According to DD-PBE0, interstitial H in amorphous In-Ga-Mg oxide (In:Ga:Mg = 1:1:1) (154-atom sample no. 2, Fermi level at the conduction band minimum, against ½H2) (remark: a learned potential made the glass; the activation energy is too high, to judge by measurements on In-Ga-Zn oxides) has an E$_{f}$ + E$_{m}$ (lowest formation energy, long-range migration barrier), q = +1 of 1.10 eV.
According to HISS, interstitial H in amorphous In-Ga-Zn-O with an In:Ga:Zn atomic ratio of 3:1:1 (168-atom supercell, sample 2, E$_{F}$ at the CBM, referenced to ½H$_{2}$) (remark: a learned potential made the glass; the activation energy is too high, to judge by measurements) has an E$_{f}$ + E$_{m}$ (lowest formation energy, long-range migration barrier), q = +1 of 0.33 eV.